DFT results

Ca$_{2}$O$_{4}$Pt(201) surface in Cmmm, No. 65; r2SCAN; surface energy per unit area: 0.95 J m-2
tetragonal zircon BiO$_{4}$V(100) surface; r2SCAN; surface energy per unit area: 0.38 J m-2
PdY(111) surface in Cmcm, No. 63; r2SCAN; surface energy per unit area: 1.12 J m-2
ScSi$_{3}$(170) surface in Cmcm, No. 63; r2SCAN; surface energy per unit area: 1.12 J m-2
BaIr2O6 in R3, (10-11) surface; r2SCAN; surface energy per unit area: 0.96 J m-2
CdTe$_{4}$Zn$_{3}$(102) surface in I$\bar{4}$2m, No. 121; r2SCAN+rVV10; surface energy per unit area: 0.42 J m-2
Ag$_{4}$In$_{3}$(310) surface in I4/mmm, No. 139; r2SCAN; surface energy per unit area: 0.63 J m-2
Hf3SiO8 in P-43m, (310) surface; r2SCAN; surface energy per unit area: 1.65 J m-2